Simulation summary

Within r²SCAN, a Ca dopant on a Mg site (4-fold site) in Mg2SiO4 (Cmc21) (sublattice concentration 1/12) (remark: doubtful) is found to have a ΔE_sub of -0.29 eV.